Simulation summary

Within GGA-PBEsol, a neutral silicon vacancy (V_Si) in beta-Si₃N₄ (space group P6₃/m) (28-atom cell, Si-rich) is found to have a formation enthalpy of 11.91 eV.

Within PBE+D3(BJ), a neutral tantalum vacancy (V_Ta) in TaMoS₃Te (space group P3m1) (24-atom cell, from the pure elements) is found to have a formation enthalpy of 5.66 eV.